DFT results

formula & space group & system & method & remark & result & lab value \\
\hline
ZnB2CSi & Pmn21 & P = 1.5 GPa & GGA-PBE & - & DOS near E$_F$ (about ±0.2 eV) 0.187 states/eV per atom & - \\
orthorhombic InSn & Cmme, #67 & - & r²SCAN & - & DOS near E$_F$ (about ±0.2 eV) 0.440 states/eV per atom; average Fermi velocity 11.01 10⁵ m/s & - \\
hexagonal Sb & P6$_3$/mmc, #194 & - & r2SCAN+SOC & doubtful: it includes the strain energy of another functional's geometry & total-energy difference E − E_Pm-3m 373.0 meV/atom & - \\
Zr3N4 & I-43d & - & GGA-PBEsol & - & ν$_H$ 0.431 & - \\
trigonal Hf$_3$Nb$_3$Al$_2$C$_4$ & P3m1, #156 & - & SevenNet-l3i5 (machine-learned potential) & without LO-TO splitting & highest phonon wavenumber at q = 0 (without LO–TO splitting) 656 cm-1 & - \\
orthorhombic SrAl$_2$HfO$_6$ & Imm2, #44 & - & DFT-LDA & - & atomic volume 10 Å³/atom & - \\
trigonal Al$_3$AsSb$_2$ & P3m1, #156 & +1.5% shear, axes [0001] and [1-100] & PET-MAD-S 1.6+D3(BJ) (machine-learned potential) & without LO-TO splitting & highest phonon wavenumber at q = 0 (without LO–TO splitting) 361 cm-1 & - \\
NaAlTe2 & I4/mcm & at 1 GPa & r²SCAN & - & effective mass of electrons 0.30 m₀ & - \\
6H-SiC & P63mc & started as P63mc (form 2) & HSE & - & calculated band-gap energy 3.0 eV & band gap 3.03 eV (6H, 0 K, indirect) \\
monoclinic WTiCN & P2/m, #10 & - & GGA-PBEsol & - & atomic volume 10 Å³/atom & - \\
SnGe2SiO8 & P3m1 & - & GGA-PBEsol & - & min. optical phonon freq. at Γ (imag. as negative) -141.3 cm-1 & - \\
hexagonal CdS & P6$_3$/mmc, #194 & - & r²SCAN & - & total energy per atom referenced to the wurtzite (B4) structure 132.4 meV/atom & - \\
tetragonal CrOsO$_6$ & P4/mbm, #127 & - & PET-OMat-S (machine-learned potential) & - & atomic volume 13 Å³/atom & - \\
orthorhombic ReMo$_3$S$_8$ & Imm2, #44 & - & GFN1-xTB (tight binding) & doubtful: it relaxed to a cell whose proportions differ from the given one's by over 8% & DOS near E$_F$ (about ±0.4 eV) 0.229 states/eV per atom & - \\
orthorhombic Ba$_3$B$_2$As$_4$ & P2$_1$2$_1$2$_1$, #19 & ε$_{biax}$ = +2% in the (010) plane & SevenNet-l3i5+D3(BJ) (machine-learned potential) & - & energy difference ΔE with respect to the unstrained lattice 2.753 meV/atom; avg. in-plane stress (+ = tension) 0.599 GPa & - \\
rhombohedral ordered Sn$_{0.4}$Ge$_{0.3}$Si$_{0.3}$ & R3m, #160 & - & GFN1-xTB (tight binding) & without LO-TO splitting & highest phonon wavenumber at q = 0 (without LO–TO splitting) 364 cm-1 & - \\
trigonal MgAl$_2$SiO$_6$ & P-3m1, #164 & ε$_{biax}$ = -3% in the (0001) plane & GW (G0W0 from PBEsol) & - & calculated minimum vertical band gap 5.063 eV & - \\
tetragonal Sr$_3$CuFe$_2$O$_6$ & P4/mmm, #123 & uniaxial [100] strain of +0.75% & GGA-PBE & - & total magnetic moment per atom 0.6 μB per atom & - \\
trigonal CSi$_5$ & P3m1, #156 & - & GGA-PBEsol & - & K$_0$ 102 GPa & - \\
rhombohedral ordered Hf$_{0.4}$Zr$_{0.6}$O$_2$ & R-3m, #166 & uniaxial [0001] strain of -2% & LAK & - & calculated minimum vertical band gap 4.301 eV & - \\
orthorhombic CaMgMnO$_4$ & Fmm2, #42 & - & GGA-PBE & - & max. atomic spin moment m$_s$ 2.501 μ_B & - \\
rhombohedral AlP & R-3m, #166 & in the unit cell of GaP & GGA-PBE & - & isotropic shear modulus μ (Hill approximation) 43.28 GPa; E$_{Hill}$ 110.2 GPa; elastic tensor component C$_{11}$ 142.8 GPa; elastic tensor component C$_{12}$ 49.59 GPa; elastic tensor component C$_{13}$ 40.77 GPa & - \\
monoclinic Ti$_2$HfO$_5$ & Cm, #8 & - & MACE-MPA-0 (machine-learned potential) & - & atomic volume 12 Å³/atom & - \\
tetragonal Sr$_2$ZrSnO$_6$ & P4/m, #83 & ε$_{biax}$ = +1% in the (110) plane & GGA-PBEsol & - & cell parameter along the c axis 4.199 Å; density 5.812 g/cm^3; average distance from each atom to its closest neighbor 2.181 Å; shortest Sn–X distance (X in the first shell) 2.041 Å; longest Sn–X distance (X = first-shell neighbor) 2.099 Å; out-of-plane strain ε$_⊥$ for the (110) orientation -0.560 % & - \\